Simulation summary

According to MACE-MPA-0 (machine-learned potential), ordered Sc0.5In0.5N (space group P3m1, trigonal) (+3.6% (0001) biaxial strain, out-of-plane dimension fixed) has an energy relative to the unstrained cell of 31.76 meV/atom and a mean in-plane stress, positive in tension of 8.556 GPa.